{"compound": "rhombohedral ZnInGaO₄ (indium gallium zinc oxide)", "space_group": "R3m", "system": "W at the Ga position, ordered model, q = +3, n_def = 1×10²⁰ cm⁻³, T = 300 K, BTE-RTA without phonon-carrier scattering", "method": "r²SCAN + T-matrix and Boltzmann transport", "remark": "this method missed its lab check on dopants that give free carriers; the defect's scattering is probably a little low; the real, disordered material conducts heat much less well", "phonon mean free path at 50% cumulative thermal conductivity [nm]": 210}